DFT results

At the r2SCAN+U level, MnScTiO5 in P-1 shows a maximum local magnetic moment of 3.29 Bohr magnetons, a μ0M of 0.00 T and an energy change from FM to the most stable non-FM ordering of -3 meV per magnetic atom.
At the r2SCAN+DMFT at 600 K level, Sr3Cr4O12 in Im-3m (double counting: following, bands: r2scan, kelvin: 600) shows a magnetic-ion share of the DMFT DOS at the gap edge where that share is smaller (0 if gapless or if a wide band sets the gap) of 0.00 %.
According to r2SCAN, zinc titanium nitride (ZnTiN2) in Pmc21, orthorhombic has a magnetic moment of 0.00 μ_B/atom.
According to r2SCAN, a (11-20) slab of Sr3Sc2O6 in R-3c, rhombohedral has a surface energy per unit area of 1.01 J/m².
According to r2SCAN+U, a (10-14) slab of CdNiO2 in R-3m, rhombohedral has an ionization energy of 4.88 eV.
According to r2SCAN+U, Fe7(BF4)F20 in P1 has a heat of formation of -2.63 eV per atom.
At the r2SCAN+U with spin-orbit coupling level, orthorhombic perovskite calcium manganese oxide shows a spin canting angle of 2.68 degrees and a canting-induced net magnetic moment per magnetic atom of 0.134 Bohr magnetons.
At the r2SCAN+rVV10 level, SiTeO5 in C2, monoclinic shows a ρ_calc of 4.41 g/cm^3, an E_compound − E_competing phases of 12 meV atom⁻¹ and a cohesive energy of the solid of 4.96 eV per atom.
At the r2SCAN+rVV10 level, Cr2Te2S in Pbcn, orthorhombic shows a magnetic moment of 1.20 μ_B/atom.
According to r2SCAN+rVV10, MoNi2P3 in P-6m2, hexagonal has a V/N of 12.9 Å³ per atom.
At the r2SCAN+rVV10 level, LaCu(CO3)2 in Pbcn (no spin) shows a heat of formation of -1.97 eV per atom.
According to r2SCAN+U, Mn2IrO6 in Pnnm, orthorhombic has a maximum local magnetic moment of 2.92 Bohr magnetons, a μ0M of 0.67 T, an unsigned degree of spin polarisation at EF of 39 % and an energy change from FM to the most stable non-FM ordering of 33 meV per magnetic atom.
According to r2SCAN+U, Ac2FeAlO6 in R-3, rhombohedral has a ρ_calc of 8.69 g/cm^3 and an E_compound − E_competing phases of 13 meV atom⁻¹.
At the r2SCAN level, Co2Hf2NbN5 in Cm, monoclinic shows a maximum local magnetic moment of 1.90 Bohr magnetons, a μ0M of 0.00 T and an energy change from FM to the most stable non-FM ordering of -45 meV per magnetic atom.
At the r2SCAN level, V2RuAg in P4/mmm, tetragonal shows a magnetic moment of 0.00 μ_B/atom.
According to r2SCAN, a (211) slab of gallia (Ga2O3) in Im-3m, cubic has an ionization energy of 7.71 eV.